Calculated properties

We ran HSE06 on r2SCAN geometries on a Ga atom (bonded to 4 O; 3.94 Å from the defect) at an O vacancy (charge +2; the missing O was bonded to 3 Ga; nearest metals Ga at 1.6 Å, Ga at 2.2 Å, Ga at 2.6 Å, Ga at 3.3 Å and Ga at 3.4 Å) in amorphous gallium zinc oxide with an atomic Ga:Zn ratio of 5:1 (remark: such values missed their lab check; a learned potential made the glass; includes a lasting rearrangement of the glass) and found that its C_Q (e²qQ/h) of ⁷¹Ga is 12.3 MHz.